First-principles data

BiP (space group P21/m), at 0.5 GPa by MACE-MPA-0 (machine-learned potential) (remark: doubtful) -> H − H(C2/m) -43.73 meV atom⁻¹